First-principles data

r2SCAN meta-GGA run on Cu on a Ni site at the Σ9 (221)[1-10] symmetric tilt grain boundary of CsCl-structured NiAl, 0.74 nm² per solute atom (remark: not checked against measurements) finished: E_seg at the most stable segregation site, relative to a substitutional site in bulk NiAl (negative if bound) = -0.36 eV